DFT results

With GGA-PBEsol, we obtain for tetragonal tin monophosphide ((001) plane strained biaxially by -3%, remaining dimensions unchanged) a DOS near EF (about ±0.2 eV) of 0.233 states/eV per atom and an average band velocity magnitude at EF of 13.99 10⁵ m/s.
With LDA (VWN), we obtain for S1 Ta1 Te1 (R3m) a DOS near EF (about ±0.2 eV) of 0.980 states/eV per atom and an average band velocity magnitude at EF of 2.188 10⁵ m/s.